Calculated properties

trigonal HfZrMo$_{4}$N$_{6}$ in P312, under biaxial strain of +1% in the (0001) plane; r²SCAN; average DOS within approximately ±0.4 eV of the Fermi level: 0.305 states/eV per atom; energy relative to the unstrained structure: 3.948 meV per atom; average of the two in-plane principal stresses (tension taken as positive): 5.771 GPa
cubic CaTi$_{2}$S$_{4}$ in Fd-3m; LDA (remark: doubtful); average DOS within approximately ±0.4 eV of the Fermi level: 0.863 states/eV per atom; degree of spin polarisation around E$_{F}$: 42.02 %
tetragonal W$_{5}$Co$_{3}$Pt$_{2}$ in P4/mmm; PBE; unit-cell parameter a: 2.699 angstrom; lattice constant c: 19.38 angstrom; density: 17.48 g/cm^3; mean nearest-neighbour distance: 2.642 angstrom; shortest bond length from Co to its first coordination sphere: 2.599 angstrom; maximum distance from Co to its first-shell neighbors: 2.699 angstrom
PdNi7Ge7Si in Pm, -1.6% biaxial strain in the (001) plane; PBE; mean atomic volume: 13.7 Å³ per atom